Simulation summary

crystal & case & functional & remark & result \\
\hline
amorphous SiO$_{2}$ with 4.1 OH per 100 Å² of surface & BCl3 adsorbed, 1.45 nm² cell, gas at 10 Pa & transition-state theory on r2SCAN+rVV10 & not checked against measurements; one patch of a glass that a learned potential made; the slab has a lower form & log10 of the equilibrium fractional coverage of the molecular (non-dissociated) precursor state at 250 °C, ignoring its reactions -5.4 \\
bare Ru(0001) & RuO4 adsorbed on a full inhibitor layer of N,N-dimethylaniline (bound by PhNMe2 → C8H10N* + ½ H2; 1.9 per nm²), 1.57 nm² cell, gas at 10 Pa & transition-state theory on optB88-vdW//r2SCAN+rVV10 & not checked against measurements; its electronic state is in doubt; with estimated vibrations & log10 of the equilibrium fractional coverage of the molecular (non-dissociated) precursor state at 250 °C, ignoring its reactions 0.0 \\
clean tungsten (110) surface & methoxo(methyl)bis(methylcyclopentadienyl)hafnium adsorbed on a full inhibitor layer of butanethiol (bound by BuSH → C4H9* + S* + ½ H2; 2.7 per nm²), 1.48 nm² cell, gas at 10 Pa & transition-state theory on r2SCAN+rVV10 & not checked against measurements; with estimated vibrations & log10 of the equilibrium fractional coverage of the molecular (non-dissociated) precursor state at 250 °C, ignoring its reactions -7.0 \\
bare Cu(111) & tricarbonyl(trimethylenemethane)ruthenium adsorbed on a full inhibitor layer of diethyl sulfide (bound by Et2S → C4H9S* + ½ H2; 2.7 per nm²), 1.48 nm² cell, gas at 10 Pa & transition-state theory on r2SCAN+rVV10 & not checked against measurements; with estimated vibrations & log10 of the equilibrium fractional coverage of the molecular (non-dissociated) precursor state at 250 °C, ignoring its reactions -10.7 \\
non-crystalline Si$_{3}$N$_{4}$ with 4.3 surface NH$_{2}$ and 4.3 surface NH per square nanometer & tricarbonyl(cycloheptatriene)molybdenum adsorbed on a full inhibitor layer of acetic acid (bound by AcOH + NH2* → C2H3O2* + NH3; 4.3 per nm²), less one molecule per cell,, 1.16 nm² cell, gas at 10 Pa & transition-state theory on optB88-vdW//r2SCAN+rVV10 & not checked against measurements; one patch of a glass that a learned potential made; the slab has a lower form; with estimated vibrations & log10 of the equilibrium fractional coverage of the molecular (non-dissociated) precursor state at 250 °C, ignoring its reactions -4.7 \\
amorphous Al$_{2}$O$_{3}$ with 7.2 OH per 100 Å² of surface & tricarbonyl(cycloheptatriene)molybdenum adsorbed on a full inhibitor layer of (dimethylamino)trimethylsilane (bound by SiMe3(NMe2) + H* → SiC3H9* + C2H7N; 2.7 per nm²), less one molecule per cell,, 1.11 nm² cell, gas at 10 Pa & transition-state theory on rev-vdW-DF2//r2SCAN+rVV10 & not checked against measurements; one patch of a glass that a learned potential made; the slab has a lower form; with estimated vibrations & log10 of the equilibrium fractional coverage of the molecular (non-dissociated) precursor state at 250 °C, ignoring its reactions -8.2 \\
TiN (100), bare & tricarbonyl(trimethylenemethane)ruthenium adsorbed on a full inhibitor layer of butylphosphonic acid (bound by BuPO3H2 → PC4H10O3* + ½ H2; 5.6 per nm²), less one molecule per cell,, 1.78 nm² cell, gas at 10 Pa & transition-state theory on r2SCAN+rVV10 & not checked against measurements; with estimated vibrations & log10 of the equilibrium fractional coverage of the molecular (non-dissociated) precursor state at 250 °C, ignoring its reactions -9.3 \\
Si(110) covered by a monolayer of hydrogen (one atom bound to each uppermost Si) & PCl3 adsorbed, 1.25 nm² cell, gas at 10 Pa & transition-state theory on r2SCAN+rVV10 & not checked against measurements & log10 of the equilibrium fractional coverage of the molecular (non-dissociated) precursor state at 250 °C, ignoring its reactions -9.7 \\
amorphous HfO$_{2}$ with 6.7 OH per 100 Å² of surface & (cyclopentadienyl)tris(dimethylamido)hafnium adsorbed on a full inhibitor layer of ethanol (bound by EtOH + OH* → C2H5O* + H2O; 5.9 per nm²), less one molecule per cell,, 1.19 nm² cell, gas at 10 Pa & transition-state theory on rev-vdW-DF2//r2SCAN+rVV10 & not checked against measurements; one patch of a glass that a learned potential made; with estimated vibrations & log10 of the equilibrium fractional coverage of the molecular (non-dissociated) precursor state at 250 °C, ignoring its reactions -8.5 \\
clean molybdenum (110) surface & MoO2Cl2 adsorbed on a full inhibitor layer of butylphosphonic acid (bound by BuPO3H2 → PC4H10O3* + ½ H2; 5.9 per nm²), less one molecule per cell,, 1.54 nm² cell, gas at 10 Pa & transition-state theory on rev-vdW-DF2//r2SCAN+rVV10 & not checked against measurements; the adsorbed precursor has a lower state, perhaps behind a barrier; the adsorbed precursor is ionized, so this holds only at about one per cell; the reference layer relaxed to a lower form; with estimated vibrations & log10 of the equilibrium fractional coverage of the molecular (non-dissociated) precursor state at 400 °C, ignoring its reactions -6.2 \\